Compound  Case  Functional  Remark  Result
amorphous Ga-Zn oxide (Ga:Zn = 5:1)  O atom (bonded to 3 Ga; 2.95 Å from the defect) at an O vacancy with one H 2.2 Å away (charge -1; as H on metal; the missing O was bonded to 2 Ga and 1 Zn; the metals nearest to the vacant site are Ga at 1.6 Å, Ga at 1.7 Å, Zn at 2.4 Å, Ga at 3.0 Å and Ga at 3.1 Å)  LAK on r2SCAN geometries  such values missed their lab check; a learned potential made the glass; metals trap two of the electrons  quadrupole coupling C_Q of ¹⁷O 4.12 MHz
surface step NH3* + O* → NH2* + OH* on ZrSi2(021) (Si termination, cell setting c < a < b)  -  harmonic transition-state theory on RPBE//rev-vdW-DF2  -  log10 of the forward rate constant in s⁻¹ (200 °C, per site at unit coverages) 7.7; log10 of the forward rate constant in s⁻¹ (300 °C, per site at unit coverages) 8.5; log10 of the forward rate constant in s⁻¹ (400 °C, per site at unit coverages) 9.0; log10 of the backward rate constant in s⁻¹ (300 °C, per site at unit coverages) 4.7
initially bare W(110), after adding 14.2 F per nm²  one impact of a neutral 15 eV Ar atom, incident along the normal, on a line that passes 1.68 Å from F 1.6 Å above the top and 1.37 Å from F 1.3 Å above the top, slab at 0 K  r2SCAN molecular dynamics  one trajectory, not a mean  kinetic energy of the atoms that stay (at the run's end, after 299 fs) 4.04 eV; gain in potential energy (at the run's end, after 299 fs) 3.94 eV; energy carried off by the damping that stands for the surrounding solid (at the run's end, after 299 fs) 2.16 eV
α-cristobalite SiO2(101) with a single-silanol density of 4.9 nm⁻²  reaction O-Al(NMe2)2* + NH3 → O-Al(NH2)(NMe2)* + HNMe2 (co-reactant's ligand exchange; following O-H* + Al(NMe2)3 → O-Al(NMe2)2* + HNMe2; the grafted Al is bonded to one O and one OH of the surface), in-plane supercell area of 1.63 nm²  r2SCAN+rVV10  -  length of the new Al-N bond in the product 1.81 Å; length of the new H-O bond in the product 0.97 Å
amorphous InZnO_x (In/Zn = 1/5)  O atom (neighbours Zn at 1.93 Å (which has 4 O), Zn at 1.97 Å (4 O), Zn at 2.03 Å (4 O), In at 2.14 Å (5 O); 2.63 Å from the defect) at interstitial H (charge -1; as H on metal; nearest metals In at 1.8 Å, Zn at 1.8 Å, Zn at 2.8 Å, Zn at 2.9 Å and Zn at 3.0 Å)  LAK on r2SCAN geometries  such values missed their lab check; a learned potential made the glass; usually not the lowest form at this charge; the sign means little, as η is near 1  quadrupole coupling C_Q of ¹⁷O -1.34 MHz; field-gradient asymmetry η 0.98
gaseous CuC10H19N2 in the saturated vapor over solid Cu2(C10H19N2)2 (C10H19N2 has SMILES CC(C)(C)N=C1CCC(C)(C)[N-]1)  molecular crystal, space group P21/c, 2 formula units per primitive cell  rev-vdW-DF2  this method missed its lab check on differences between like compounds; melting and decomposition are ignored; this method overstates metal-organics' vapor pressures, on average over tenfold; this functional's sublimation energies depend on the pseudopotentials  mole fraction (at the temperature where the vapor pressure is 1 Torr) 5.8e-16
the reaction Co(acac)3* + O* → Co(acac)2* + CH3C(O)2CHC(CH3)O* on Co(0001)  acac: acetylacetonate  r2SCAN+rVV10//rev-vdW-DF2  this method puts whole depositions too far uphill; its magnetic state may differ from rev-vdW-DF2's  reaction energy (each species adsorbed separately) 0.17 eV
MoOCl4/SiH4 process 5 MoOCl4 (gas) + 13 SiH4 (gas) -> Mo5Si3 (solid) + 5 SiCl4 (gas) + 5 SiO (gas) + 26 H2 (gas)  -  optB88-vdW//rev-vdW-DF2  this method missed its lab check, putting depositions too far uphill  electronic reaction energy -7.38 eV; reaction free energy with each gas at 1 bar (200 °C) -17.79 eV; reaction free energy with each gas at 1 bar (300 °C) -19.76 eV; reaction free energy with each gas at 1 bar (400 °C) -21.77 eV